{"compound": "α-cristobalite SiO2(101) surface with 4.9 single silanols/nm²", "system": "etch step (*NH)(*O)2SiF + HF(g) + NH3(g) → (*NH)(*O)SiF2 + *OH + NH3(g) (HF breaking the Si-O back bond, with NH3 as the proton's relay; NH in place of one of the site's O neighbours), 1.63 nm² supercell", "method": "RPBE//r2SCAN+rVV10", "remark": "r2SCAN+rVV10 missed its lab check on barriers; a barrierless path may exist; the saddle may be that of another motion", "transition-state energy (relative to the separated reactants) [eV]": 0.43, "reverse barrier (from an intermediate) [eV]": 0.00}
{"compound": "amorphous Si3N4 with 4.3 NH2 and 4.3 NH per nm²", "system": "reaction N-H* + HfCp(OMe)3 → N-Hf(C5H5)(OMe)2* + MeOH (HfCp(OMe)3 = (cyclopentadienyl)trimethoxohafnium) at a full inhibitor layer of acetic acid (bound by AcOH + NH2* → C2H3O2* + NH3; 4.3 per nm²), less one molecule per cell,, 1.16 nm² cell", "method": "HSE06-D3(BJ)//r2SCAN+rVV10", "remark": "not checked against measurements; its edge-sharing tetrahedra may be unusually reactive; one patch of a glass that a learned potential made; the slab has a lower form", "transition-state energy (relative to the separated reactants) [eV]": 0.03, "activation barrier (from the adsorbed state) [eV]": 1.04, "shift of the transition-state energy by the inhibitor (inhibited less uninhibited surface, each at its best site) [eV]": 0.67, "reaction energy (from the separated reactants to the adsorbed products) [eV]": -0.08, "reaction energy (from the separated reactants to the separated products) [eV]": -0.17}
{"compound": "bare TiN(100)", "system": "reaction [C3H7O]* + Ru(EtCp)2 → EtCp* + [C3H7O]Ru(EtCp) (Ru(EtCp)2 = bis(ethylcyclopentadienyl)ruthenium) at a full inhibitor layer of isopropanol (bound by iPrOH → C3H7O* + ½ H2; 5.0 per nm²), less one molecule per cell,, 1.78 nm² cell", "method": "r2SCAN+rVV10", "remark": "not checked against measurements; from a constrained structure, not a true saddle", "transition-state energy (relative to the separated reactants) [eV]": 5.01, "activation barrier (from the adsorbed state) [eV]": 5.70}
{"compound": "clean Cu(111)", "system": "reaction Ru(EtCp)(NC4H4) → C11H12NRu* + H* (by C-H scission; Ru(EtCp)(NC4H4) = (ethylcyclopentadienyl)(pyrrolyl)ruthenium), 0.88 nm² surface unit cell", "method": "r2SCAN+rVV10", "remark": "this method missed its lab check on barriers; crowded by its periodic images", "transition-state energy (relative to the separated reactants) [eV]": -0.02}
{"compound": "amorphous Al2O3 with 7.2×10¹⁴ OH/cm²", "system": "reaction Mo(cht)(CO)3 → Mo(cht)(CO)2* + CO (Mo(cht)(CO)3 = tricarbonyl(cycloheptatriene)molybdenum) at a full inhibitor layer of (dimethylamino)trimethylsilane (bound by SiMe3(NMe2) + H* → SiC3H9* + C2H7N; 2.7 per nm²), 1.11 nm² surface unit cell", "method": "HSE06-D3(BJ)//r2SCAN+rVV10", "remark": "not checked against measurements; a spectator ligand has slipped on or left its metal; one patch of a glass that a learned potential made; the slab has a lower form", "transition-state energy (relative to the separated reactants) [eV]": 1.40, "activation barrier (from the adsorbed state) [eV]": 2.27, "shift of the transition-state energy by the inhibitor (inhibited less uninhibited surface, each at its best site) [eV]": 1.13, "reaction energy (from the separated reactants to the adsorbed products) [eV]": 1.14, "reaction energy (from the separated reactants to the separated products) [eV]": 1.16}
{"compound": "amorphous TiO2 with 4.1×10¹⁴ OH/cm²", "system": "reaction [C6H5N]H* + Hf(NMe2)4 → [C6H5N]Hf(NMe2)3* + HNMe2 (Hf(NMe2)4 = tetrakis(dimethylamido)hafnium) at a full inhibitor layer of aniline (bound by aniline + OH* → C6H6N* + H2O; 2.7 per nm²), 1.46 nm² surface unit cell", "method": "optB88-vdW//r2SCAN+rVV10", "remark": "not checked against measurements; one patch of a glass that a learned potential made", "transition-state energy (relative to the separated reactants) [eV]": -0.75, "activation barrier (from the adsorbed state) [eV]": 1.74, "reaction energy (from the separated reactants to the adsorbed products) [eV]": -1.80, "reaction energy (from the separated reactants to the separated products) [eV]": -1.05}
{"compound": "amorphous Si2N2O with 1.7 NH2, 3.4 OH and 3.4 NH per nm²", "system": "reaction N-H* + BCl3 → N-BCl2* + HCl, 1.18 nm² cell", "method": "HSE06-D3(BJ)//r2SCAN+rVV10", "remark": "r2SCAN+rVV10 missed its lab check on barriers; its edge-sharing tetrahedra may be unusually reactive; one patch of a glass that a learned potential made; the slab has a lower form", "transition-state energy (relative to the separated reactants) [eV]": -0.92}
{"compound": "clean Mo(110)", "system": "reaction Ru(C6H6)(chd) → C12H13Ru* + H* (by C-H scission; Ru(C6H6)(chd) = (benzene)(1,3-cyclohexadiene)ruthenium), 1.12 nm² surface unit cell", "method": "optB88-vdW//r2SCAN+rVV10", "remark": "r2SCAN+rVV10 missed its lab check on barriers", "transition-state energy (relative to the separated reactants) [eV]": -2.87}
{"compound": "amorphous HfO2 with 6.7×10¹⁴ OH/cm²", "system": "reaction O-H* + Hf(OtBu)4 → O-Hf(OtBu)3* + tBuOH (Hf(OtBu)4 = tetrakis(tert-butoxo)hafnium) at a full inhibitor layer of bis(dimethylamino)dimethylsilane (bound by SiMe2(NMe2)2 + H* → SiC4H12N* + C2H7N; 1.7 per nm²), less one molecule per cell,, 1.19 nm² surface unit cell", "method": "optB88-vdW//r2SCAN+rVV10", "remark": "not checked against measurements; one patch of a glass that a learned potential made", "transition-state energy (relative to the separated reactants) [eV]": -1.28, "shift of the transition-state energy by the inhibitor (inhibited less uninhibited surface, each at its best site) [eV]": 0.77, "reaction energy (from the separated reactants to the adsorbed products) [eV]": -1.63, "reaction energy (from the separated reactants to the separated products) [eV]": -1.16}
{"compound": "clean W(110)", "system": "reaction Ru(tmm)(CO)3 → Ru(tmm)(CO)2* + CO* (Ru(tmm)(CO)3 = tricarbonyl(trimethylenemethane)ruthenium) at a full inhibitor layer of pyridine (bound by pyridine → C5H4N* + ½ H2; 4.7 per nm²), 1.48 nm² surface unit cell", "method": "rev-vdW-DF2//r2SCAN+rVV10", "remark": "not checked against measurements; a higher saddle may lie on the way; an unconfirmed saddle; the inhibitors move aside, over an unknown barrier", "transition-state energy (relative to the separated reactants) [eV]": 2.37, "activation barrier (from the adsorbed state) [eV]": 2.77, "shift of the transition-state energy by the inhibitor (inhibited less uninhibited surface, each at its best site) [eV]": 7.29}
{"compound": "bare Ru(0001)", "system": "reaction Ru(dmbd)(CO)3 → Ru(dmbd)(CO)2* + CO* (Ru(dmbd)(CO)3 = tricarbonyl(2,3-dimethylbutadiene)ruthenium) at a full inhibitor layer of acetic acid (bound by AcOH → C2H3O2* + ½ H2; 7.6 per nm²), less one molecule per cell,, 1.57 nm² cell", "method": "optB88-vdW//r2SCAN+rVV10", "remark": "not checked against measurements; a higher saddle may lie on the way; from a constrained structure, not a true saddle; the inhibitors move aside, over an unknown barrier", "transition-state energy (relative to the separated reactants) [eV]": 1.87, "activation barrier (from the adsorbed state) [eV]": 2.51}
{"compound": "organosilicate glass (SiCOH) with two methyl groups to three Si (modelled as Si27C18O45H54)", "system": "reaction Si-CH3 + HBr → Si-Br + CH4 of one molecule with one Si-CH3 bond, at one 1.85 Å bond picked for a low transition state, with the attacked Si bonded to 3 O and 1 C, and the leaving C to 3 H and 1 Si at angles of 110°, 111° and 112° to the bond", "method": "rev-vdW-DF2 on r2SCAN+rVV10 geometries", "remark": "barely checked against measurements; the glass is a bond-switching model; probably about 0.2 eV too low, to judge by coupled cluster on molecules", "transition-state energy (relative to the free gas and the empty glass) [eV]": 1.20, "activation barrier (from the molecule's lowest state beside the bond) [eV]": 1.51}